{"compound": "the gas-phase dissociative ionization e⁻ + PO2F → PO2⁺ + F + 2 e⁻", "method": "r²SCAN-D4//ωB97X-D3(BJ)", "remark": "not checked against measurements", "minimum energy thermochemically required for the reaction at 0 K [eV]": 15.91}
{"compound": "gas-phase ion-pair formation e⁻ + GeH2(NCMe) → GeH(NCMe)⁺ + H⁻ + e⁻", "system": "NCMe: acetonitrile", "method": "r²SCAN-D4//ωB97X-D3(BJ)", "remark": "not checked against measurements", "minimum energy thermochemically required for the reaction at 0 K [eV]": 8.43}
{"compound": "gas-phase DEA pathway of Ni(CO)₃(N₂) with Ni(CO)₂(N₂)⁻ as the ionic fragment and CO as the neutral fragment", "method": "ωB97M-V//ωB97X-D3(BJ)", "remark": "not checked against measurements; the double hybrid and the other functionals disagree", "minimum energy thermochemically required for the reaction at 0 K [eV]": 0.38}
{"compound": "formation of the loosely bound complex GaBr₂(C₂H₄)⁻ and a free Br atom by DEA to GaBr₃(C₂H₄) in the gas phase", "method": "CCSD(T)//ωB97X-D3(BJ)", "remark": "not checked against measurements", "minimum energy thermochemically required for the reaction at 0 K [eV]": 0.59}